Simulation summary

| Formula | Symmetry | System | Functional | Electronic density of states near the Fermi level (within about 0.2 eV) [states/eV per atom] | Spin polarization around the Fermi energy [%] | Maximum local spin moment [μ_B] |
|---|---|---|---|---|---|---|
| (100) SrFe2As2 surface | I4/mmm, no. 139 | 7.9 Å film | DFT (r2SCAN) | 0.481 | -6.75 | 2.700 |